First-principles data

RPBE run on diffusion of the Ru self-interstitial along the coincidence interface of RuAl(110) with O-terminated α-quartz SiO2(0001), domain-matched at 10:6 surface unit cells, 0° twist, SiO2 carrying strains of 1.1% and -1% (remark: the same calculation in r2SCAN missed its lab check; an idealized interface; the defect's lowest form includes an antisite, and might come apart; not relaxed in its magnetic state; the interface was relaxed in a higher electronic state) finished: defect segregation energy with respect to bulk RuAl (negative = bound) = -3.96 eV